Simulation summary

ordered Mg0.25Cd0.75Se0.25Te0.75 in R3m, No. 160, +3.6% shear strain between [11-20] and [0001] by PBEsol (remark: without LO-TO splitting) -> ω_max(Γ) 249 cm⁻¹
Pd4S in P-421c by HSE03 (remark: without LO-TO splitting) -> ω_max(Γ) 340 cm⁻¹